Calculated properties

crystal & symmetry & functional & result \\
\hline
ScBiO$_3$ & C2/m & DD-r2SCANH & theoretical energy band gap 3.88 eV \\
PbSi$_2$Ge & Cm & PET-OMAD-S (machine-learned potential) & incompressibility 57 GPa \\
Ag2AlBTe3Se & P1 & DFT-LDA & theoretical energy band gap 1.03 eV \\
SrGaAlS4 & P4/nbm & r2SCAN0 & theoretical energy band gap 4.82 eV \\